DFT results

formula; symmetry; theory; NN H–H separation [Å]; La–H nearest-neighbor distance [Å]; Sr–H nearest-neighbor distance [Å]
orthorhombic strontium lanthanum hydride (SrLa2H8); No. 71; r²SCAN; 2.32; 2.39; 2.42